Simulation summary

The point defect As_S in a sheet of germanium monosulfide (GeS) (1 of 16 replaced) was studied in PBEsol (remark: doubtful), where its net spin magnetic moment per cell equals 0.494 Bohr magnetons and its highest spin moment of any atom equals 0.047 Bohr magnetons.

The (100) facet of rammelsbergite (nickel diarsenide) (space group Pnnm) (film 11.8 angstroms in thickness) was studied in PBE, where its work function φ equals 4.72 eV.